Computed values

Task: estimate the an independent-particle absorption spectrum (r²SCAN+rVV10, shifted to G0W0's gap) result for tetragonal CdHg2MgTe4 (space group I-42m).
Answer: calculated offset of the absorption edge above Eg 0.04 eV, optical birefringence at 589 nm 0.020 and n(589 nm) 3.21

Task: estimate the DFT (r2SCAN) result for Ag2ZnSiSe4 (space group I-4) (gap: own, wavelength: 589, thickness: 500).
Answer: calculated offset of the absorption edge above Eg 0.15 eV, calculated Kane parameter Ep for the transition across the lowest direct bandgap 2.65 eV, n(589 nm) 2.85 and optical birefringence at 589 nm 0.004